Calculated properties

- H/Si(001)-(2×1) with ε∥ = −1.5%, neutral N atom on Si's site, 2.29 nm² cell: r²SCAN+rVV10 mean length of the N atom's bonds to the host (in the ninth atomic layer) 1.83 Å, mean length of the N atom's bonds to the host (in the top atomic layer, without that site's H) 1.81 Å